Compound & Space group & Method & Result \\
\hline
Mg2Mn3Si5N10 & P1 & r2SCAN & ρ_calc 3.88 g/cm^3; energy above the lowest-energy combination of other phases 74 meV atom⁻¹; cohesion energy 5.32 eV atom⁻¹ \\
cobalt platinum rhodium oxide CoPtRh2O6 & Cmmm & r2SCAN+U & ρ_calc 8.41 g/cm^3; D(EF) 0.401 per eV per atom \\